Computed values

crystal	case	functional	remark	result
Re at the coincidence-lattice interface between Cu(111) and Si-terminated 3C-SiC(111)	area per solute 0.72 nm², supercell with 13:9 surface cells, rotation angle 13.9°, in-plane strains in SiC of -1.4% and -1.4%	r2SCAN meta-GGA	this method missed its lab check; an idealized interface, with no sites tried inside the SiC; the conductor would break within itself first	Rice-Wang change in the work of separation per solute atom (negative if embrittling) (solute on the Cu fracture surface) 1.15 eV; change in the work of separation per area (solute on the Cu fracture surface) 0.26 J/m²
Ru at the coincidence interface of Ir(111) with β-Si3N4(0001)	one solute atom per 1.60 nm², matched at 25:3 surface cells, rotated by 30°, Si3N4 strained by 3.2% and 3.2%	RPBE	the same calculation in r2SCAN missed its lab check; an idealized interface, with no sites tried inside the Si3N4; the fracture surfaces are metastable; includes a transfer of charge that parted faces wouldn't have	Rice-Wang change in the work of separation per solute atom (negative if embrittling) (solute on the Si3N4 fracture surface) 2.06 eV